Calculated properties

| crystal | symmetry | system | measured | theory | remark | specific surface energy [J/m2] |
|---|---|---|---|---|---|---|
| GaTa₄Si | P4/mcc, #124 | (201) face | - | r²SCAN | - | 2.77 |
| cubic strontium ferrate(IV) | - | (110) face | - | r²SCAN | - | 1.01 |
| Ta₂InBiO₈ | P2/c, #13 | (211̄) face | - | r²SCAN | - | 0.81 |
| Mg₂FeAlTi₂P₆O₂₄ | R3, #146 | (112̄6) face | - | r²SCAN+U | perhaps lowered by a distortion | 0.88 |
| Ti6PtSb | Pm-3 | (211) surface | - | r²SCAN | - | 1.92 |
| CsCl-type nickel monosilicide | - | (100) face, non-spin-polarized | - | r²SCAN | - | 0.41 |
| Zr₃N | P6₃22, #182 | (213̄1) face | - | r²SCAN | - | 2.07 |
| OsW₂Ta₃ | Cmmm, #65 | (021) face | - | r²SCAN | - | 3.53 |
| ZnLa₃O₆ | Cmc2₁, #36 | (111) face | - | r²SCAN | - | 0.79 |
| BaIBr (barium bromoiodide) | Pnma, #62 | (001) face | - | r²SCAN+rVV10 | - | 0.39 |
| HgAg₂SiTe₄ | I4̄2m, #121 | (103) face | - | r²SCAN+rVV10 | - | 0.42 |
| MgCN₂ (magnesium cyanamide) | I4̄2d, #122 | (100) face | - | r²SCAN+rVV10 | - | 0.67 |
| Mn₃Ti₂Si | P6₃/mmc, #194 | (112̄0) face | - | r²SCAN | - | 2.10 |
| SnCu₄P₁₀ | R3m, #160 | (101̄7) face | - | r²SCAN+rVV10 | may be polar | 1.04 |
| Ga₂Cu₂Te₃S | C2, #5 | (201̄) face | - | r²SCAN+rVV10 | - | 0.57 |
| Ag₁₆Mg₈Ge₇O₃₂C | I4̄, #82 | (121) face | - | r²SCAN | - | 0.99 |
| AcAs₅ | P2₁/m, #11 | (100) face | - | r²SCAN | - | 0.30 |
| otavite (cadmium carbonate) | R3̄c, #167 | (101̄4) face | - | r²SCAN+rVV10 | - | 0.64 |
| YWN2 | P63/mmc | (0001) surface | - | r²SCAN | - | 1.22 |
| Lu8Y7MoO18(O2)7 | Cm | (120) surface | - | r²SCAN | may be polar | 0.86 |
| wolframite-type indium vanadate | P2/c, #13 | (010) face, alternative termination | - | r²SCAN | - | 0.68 |
| Hf₃ScS₆ | C2/m, #12 | (101̄) face | - | PBEsol | - | 0.63 |
| Fe8Al | I4/mmm | (310) surface | - | r²SCAN | - | 2.38 |
| beta-zirconium monosilicide | - | (111) face | - | r²SCAN | - | 1.61 |
| Zr₂O | Pbcn, #60 | (121) face | - | r²SCAN | - | 1.74 |
| Ni₂LaP₂ | I4/mmm, #139 | (102) face, non-spin-polarized | - | PBEsol | - | 1.16 |
| In₂Ir₄SrGe₄ | I4̄2m, #121 | (110) face | - | r²SCAN | may be polar | 1.31 |
| Mo₄Ta₃Ti₂ | I4/mmm, #139 | (101) face | - | LDA | - | 2.92 |
| β-silicon nitride | - | (101̄0) face | Si3N4 (phase not stated): mean surface energy 1.8 J/m² (powder, clean, not oxidised) | r²SCAN | may be polar | 2.62 |
| La2Pt3GaSi4 | Ibam | (121) surface | - | r²SCAN | - | 1.38 |
| GaFe₆ | R3̄m, #166 | (011̄2) face | - | r²SCAN | - | 2.36 |
| GaZn₂AgS₄ | I4̄2m, #121 | (001) face | - | r²SCAN+rVV10 | - | 0.77 |